Formula  Symmetry  Functional  Result
Ba₂GaGe  P2₁/m  r2SCAN meta-GGA  C46 6.4 GPa
CoRu3Al4  I4/mmm  r2SCAN meta-GGA  C11 366 GPa; C12 84.6 GPa; C13 129 GPa; C33 337 GPa; C44 134 GPa; C66 100 GPa
MgCuSn₂As₄  I4̄  r2SCAN+rVV10  C16 0.0 GPa
Ca₃Si₃O₈(OH)₂  P1̄  r2SCAN meta-GGA  C24 -2.2 GPa; C25 2.5 GPa; C26 9.3 GPa; C34 -6.8 GPa; C35 2.6 GPa; C36 1.9 GPa